First-principles data

When chromium-site molybdenum (site 2 of 4) in Ta₃Cr₈Ga (P3m1) (1 out of 24) is calculated with DFT (r2SCAN), the energy of substitution is 0.11 eV.
We ran PET-MAD-S 1.6 (machine-learned potential) on Sc substituting for Zr in Zr2WTiTe8 (P-1) (1 in 6) (remark: doubtful: it includes the strain energy of another functional's geometry) and found that its energy of substitution is -0.30 eV.
We ran DFT (PBEsol) on tin-site yttrium in A15 Mo₃Sn (Pm3̄n) (1 out of 8) and found that its energy of substitution is 2.10 eV.
When yttrium-site hafnium in Y₂Pt₃CuGa₄ (C222) (1 out of 6) is calculated with DFT (r2SCAN), the energy of substitution is 1.67 eV.
When niobium-site silver in lithium niobite (LiNbO₂) (1 out of 8) is calculated with MACE-MPA-0 (machine-learned potential), the energy of substitution is 4.15 eV.
When indium-site lithium in β-W-type Nb₃In (1 out of 8) is calculated with DFT (PBEsol), the energy of substitution is 1.79 eV.
When antimony-site lead (next to 6 Se) in Sb₂Se₂Te (R3m) (1 out of 14) is calculated with MACE-MPA-0+D3(BJ) (machine-learned potential), the energy of substitution is -0.49 eV.
We ran PET-OMat-S (machine-learned potential) on platinum-site manganese (site 1 of 3) in Sr₂Pt₄Zn₃Ga (C222) (1 out of 12) and found that its energy of substitution is 1.66 eV.
When silicon-site antimony (5-fold site) in BaPdSi₃ (I4mm) (1 out of 15) is calculated with DFT (r2SCAN), the energy of substitution is -0.29 eV.
When W substituting for Zn in ZnMoO4 (P2/c) (1 in 4) is calculated with r2SCAN+D3(BJ), the energy of substitution is 0.52 eV.
When molybdenum-site niobium (site 2 of 2) in Mo₂Ir₅Pt (Amm2) (1 out of 8) is calculated with PET-OMAD-S (machine-learned potential), the energy of substitution is -1.28 eV.
We ran SevenNet-0 (machine-learned potential) on Mn substituting for Cu (next to 6 Ag and 6 Cu) in Ag2Cu3 (P42/m) (1 in 18) and found that its energy of substitution is 0.29 eV.
When oxygen-site phosphorus (site 5 of 8) in MgCdZn₆O₈ (Pm) (1 out of 16) is calculated with DFT (PBEsol), the energy of substitution is 4.52 eV.
When hafnium-site manganese (site 2 of 2) in Hf₃TaRu₄ (P4/mmm) (1 out of 12) is calculated with PET-OMat-S (machine-learned potential), the energy of substitution is 1.17 eV.
We ran SevenNet-l3i5 (machine-learned potential) on Mg substituting for Ta in C15 TaV2 (Fd-3m) (1 in 8) and found that its energy of substitution is 1.60 eV.
When aluminum-site lead in Cu₇Al (Fm3̄m) (1 out of 4) is calculated with r2SCAN+SOC, the energy of substitution is 2.16 eV.
We ran DFT (r2SCAN) on aluminum-site zinc in GaAlPAs (Pmm2) (1 out of 8) (remark: doubtful) and found that its energy of substitution is 1.37 eV.
We ran GAM on zinc-site gallium (site 1 of 2) in ScZr₅Zn₄ (P4/mmm) (1 out of 16) (remark: doubtful: it includes the strain energy of another functional's geometry) and found that its energy of substitution is -0.88 eV.
We ran PET-MAD-S 1.6 (machine-learned potential) on phosphorus-site bismuth in Rh₃P₂ (C222) (1 out of 12) and found that its energy of substitution is 2.18 eV.
When aluminum-site tantalum in rhombohedral lanthanum aluminate (R3̄c) (1 out of 8) is calculated with hybrid DFT (HSE06) (remark: doubtful: it includes the strain energy of another functional's geometry), the energy of substitution is 4.49 eV.
When oxygen-site bromine (site 3 of 3) in Ba₂WO₃F₄ (Cc) (1 out of 12) is calculated with WC (remark: doubtful: it includes the strain energy of another functional's geometry), the energy of substitution is 5.16 eV.
When phosphorus-site sulfur in chalcopyrite zinc tin phosphide (I4̄2d) (1 out of 16) is calculated with hybrid DFT (HSE06) (remark: doubtful: it includes the strain energy of another functional's geometry), the energy of substitution is 0.57 eV.
When silicon-site arsenic (site 6 of 11) in SnSi₁₁ (Pm) (1 out of 22) is calculated with DFT (r2SCAN), the energy of substitution is 0.35 eV.
When Pt substituting for Cr in rock-salt CrN (Fm-3m) (1 in 16) is calculated with MACE-MPA-0 (machine-learned potential) (remark: not the ground state), the energy of substitution is 3.46 eV.